Simulation summary

Formula	Space group	Case	Functional	Remark	Result
AsGa₃In₃Sb₅	P3m1, No. 156	neutral In-site vacancy (V_In) (site 1 of 3), supercell of 36 atoms	GAM	doubtful: the moment doesn't fit the electron count, so bands are partly filled on this k-mesh	net spin moment of the cell 0.836 μB; largest spin moment on one atom 0.148 μB
potassium tantalum arsenide K₇TaAs₄	Pmn2₁, No. 31	neutral K-site vacancy (V_K) (16-fold site), supercell of 24 atoms	DFT-r2SCAN	-	net spin moment of the cell 1 μB; largest spin moment on one atom 0.182 μB
β-NOTa	-	Ru dopant on a Ta site (Ru_Ta), 1 out of 8	DFT-r2SCAN	-	net spin moment of the cell 1 μB; largest spin moment on one atom 0.741 μB
Li4OBr2	I4/mmm	Mg substituting for Li (10-fold site), 1 in 36	DFT-r2SCAN	-	net spin moment of the cell 1 μB; largest spin moment on one atom 0.074 μB
B2 RhAl	Pm-3m	Ru substituting for Al, 12.5% Ru	mBEEF	doubtful	net spin moment of the cell 2.222 μB
yttrium disilicate	P2₁/m, No. 11	Fe dopant on a Si site (Fe_Si) (site 1 of 2), 1 out of 8	DFT-PBEsol	-	net spin moment of the cell 4 μB; largest spin moment on one atom 2.750 μB
Al₄As₃InP₂	I4̄m2, No. 119	Cd dopant on an In site (Cd_In), 1 out of 5	r2SCAN0	doubtful	net spin moment of the cell 1 μB
GeN₂OSi	Pc, No. 7	S dopant on a N site (S_N) (site 1 of 4), 1 out of 16	DFT-r2SCAN	-	net spin moment of the cell 1 μB; largest spin moment on one atom 0.182 μB